r2SCAN predicts that H interstitial in amorphous In-Si-O (In:Si = 5:1) (mean over O sites bonded to 3 In + 1 Si) (remark: a learned potential made the glass; not checked against measurements) has an energy relative to the average O site (charge +1) of 0.83 eV.
r2SCAN predicts that a-In-Sn-Zn-O (In:Sn:Zn = 1:1:1) containing an H_i defect (mean over O sites bonded to 3 In) (remark: a learned potential made the glass; not checked against measurements) has an energy relative to the average O site (charge +1) of -0.26 eV.